Computed values

With r²SCAN, we obtain for BiGaWO6 (bismuth gallium tungsten oxide) [P-31c] a main component V_zz of the EFG tensor at Bi of -6.27 ×10²¹ V/m², an asymmetry parameter of the electric field gradient at Bi of 0.00, an absolute value of the nuclear quadrupole coupling constant of bismuth of 64.0 MHz, a maximum bismuth nuclear quadrupole resonance (NQR) frequency of 10.7 MHz, a main component V_zz of the EFG tensor at Ga of 0.34 ×10²¹ V/m² and an asymmetry parameter of the electric field gradient at Ga of 0.00.